Calculated properties

Compound & Symmetry & Functional & Remark & Magnetic moment per atom [μ_B/atom] \\
\hline
LiNaO & P2$_1$3 & vdW-DF3-opt2 & - & 0.00 \\
AlBr$_2$F & Cmc2$_1$ & r²SCAN & - & 0.00 \\
PtGeSe & Pmn2$_1$ & r²SCAN+rVV10 & - & 0.00 \\
Be$_2$PdB & P$\bar{3}$m1 & r²SCAN & - & 0.00 \\
yttrium dialuminide (YAl$_2$) & P6$_3$/mmc & r²SCAN & - & 0.00 \\
SrBaNH & P6$_3$mc & r²SCAN+rVV10 & - & 0.00 \\
InAu & P6$_3$/mmc & r²SCAN & - & 0.00 \\
Bi$_4$InLa$_2$ & P$\bar{4}$m2 & r²SCAN+rVV10 & - & 0.00 \\
Sc2Hf5Ir3 & P4/mbm & r²SCAN & - & 0.00 \\
alamosite (lead metasilicate) & - & r²SCAN & - & 0.00 \\
Au$_5$Li & Cmmm & r²SCAN & - & 0.00 \\
thallium(I) hydroxide (TlOH) & Pnma & HSE06+D3 & - & 0.00 \\
AgLiSb & F$\bar{4}$3m & r²SCAN & - & 0.00 \\
BiAu$_2$Mg$_3$ & P4/mmm & r²SCAN & - & 0.00 \\
Ni$_3$MgNa$_2$O$_8$ & C2/m & r²SCAN+U & - & 0.00 \\
Rh$_3$Ru$_2$Sr$_2$B$_4$ & Fmmm & GGA-PBEsol & - & 0.00 \\
SrCu4Sb2 & R-3m & r²SCAN & - & 0.00 \\
SrLiH$_2$I & Cmcm & r²SCAN & - & 0.00 \\
GaI & Cmcm & r²SCAN+rVV10 & - & 0.00 \\
GaTlAs$_2$ & Pmc2$_1$ & r²SCAN+rVV10 & - & 0.00 \\
InHSeS & Cmc2$_1$ & r²SCAN+rVV10 & - & 0.00 \\
Cu$_2$NaKF$_6$ & P2/m & r²SCAN & - & 0.00 \\
LiPH$_2$ & Imm2 & r²SCAN+rVV10 & - & 0.00 \\
Y$_2$Se$_3$Br & Cmcm & rev-vdW-DF2 & - & 0.00 \\
NbSr$_2$TlO$_6$ & R$\bar{3}$ & HSE & - & 0.00 \\
Cs$_2$Ge$_3$O$_7$ & P$\bar{4}$2$_1$m & r²SCAN+rVV10 & - & 0.00 \\
B2 rubidium hydride & - & HSE & - & 0.00 \\
iodine pentoxide (I$_2$O$_5$) & C2 & r²SCAN & - & 0.00 \\
AlBeB & F$\bar{4}$3m & r²SCAN+rVV10 & - & 0.00 \\
BiIBr$_2$ & C2/m & r²SCAN+D3 & - & 0.00 \\
AgPrCl$_4$ & P3 & r²SCAN+rVV10 & 4f moments left out & 0.00 \\
AgLiBr$_2$ & I4$_1$/amd & r²SCAN+rVV10 & - & 0.00 \\